Computed values

KScHf$_2$O$_6$ (space group Amm2, No. 38) by PBE -> formation enthalpy -3.17 eV/atom
Cr$_2$WHfN$_4$ (space group P3m1, No. 156) by r²SCAN (remark: doubtful: it includes the strain energy of another functional's geometry) -> formation enthalpy -0.64 eV/atom
Ag$_3$BO$_3$ (space group R32, No. 155) by WC -> formation enthalpy -0.94 eV/atom
ZnHgAsBr (space group P3m1, No. 156) by PBEsol -> formation enthalpy -0.27 eV/atom
SnSiTe (space group P4/nmm, No. 129) by PBEsol (remark: doubtful: it includes the strain energy of another functional's geometry) -> formation enthalpy 0.11 eV/atom
W3VS6Se2 (space group Imm2) by rev-vdW-DF2 -> formation enthalpy -0.91 eV/atom
anatase-type ZrO2 (space group I41/amd) by r²SCAN -> formation enthalpy -3.76 eV/atom; vs experiment: ZrO2 (monoclinic, P21/c): formation enthalpy = -1100.6 kJ/mol (298 K)
Ga2TeSe (space group R3m) by SCAN (remark: doubtful: it includes the strain energy of another functional's geometry) -> formation enthalpy -0.47 eV/atom
In$_2$AlP$_3$ (space group P3m1, No. 156) by PBE -> formation enthalpy -0.34 eV/atom
Sr$_2$TiRuO$_6$ (space group P4/mcc, No. 124) by PBE -> formation enthalpy -2.50 eV/atom
Ti4VCN4 (space group Immm) by rSCAN (remark: doubtful: it includes the strain energy of another functional's geometry) -> formation enthalpy -1.68 eV/atom
MgHg$_3$Zn$_2$O$_6$ (space group P3m1, No. 156) by rVV10 -> formation enthalpy -1.09 eV/atom